Computed values

Formula  Case  Method  Remark  ε(+2/0) − E_VBM of bixbyite In2O3 [eV]
an O vacancy near the interface of amorphous Al2O3 on bixbyite In2O3(001)  2.4 Å into the bixbyite In2O3 from interface 1, at a site bonded to 4 In  HISS  one site in one model; the same calculation in HSE06 missed its lab check  3.45